DFT results

When a surface Ta atom (bonded to 10 Ta, and to N of the adsorbate; 0.4 Å above the adsorbate-free surface's top heavy atom) beside intact adsorbed SiMe3(NHSiMe3) on bare Ta(110) (coverage 0.81 per nm²) is calculated with r²SCAN ΔSCF on r²SCAN+rVV10 geometries (remark: its lab check passed, but had no case like this), the Ta 4f7/2 BE (vs. E_F, one-point calibration to experiment) is 22.41 eV, the Ta 4f7/2 binding energy shift relative to the substrate peak is 0.85 eV, the initial-state term of ΔE_B(Ta 4f7/2) relative to the substrate line is 0.96 eV and the Ta 4f7/2 core-level shift from the substrate line (final-state part only) is -0.11 eV.